Simulation summary

When a W$_2$MoGe$_2$Si$_4$(110) slab (I4mm) (9.1 Å film) is calculated with DFT (PBEsol), the surface energy γ is 2.29 J m-2.